Crystal & Symmetry & Case & Theory & Remark & Mean electron effective mass [electron masses] \\
\hline
HfO$_{6}$Pb$_{2}$Ti & P4/mmm & - & DFT (PBE) & doubtful & 0.75 \\
BaO$_{6}$SrTiZr & Pmm2 & uniaxial strain ε = -2.4% along [001] & DFT (PBEsol) & - & 0.59 \\
Lu$_{2}$N$_{2}$S$_{2}$Zr & P$\bar{6}$m2 & - & revPBE & - & 0.55 \\
InGaO3 & C2/m & - & DFT (PBE) & - & 0.19 \\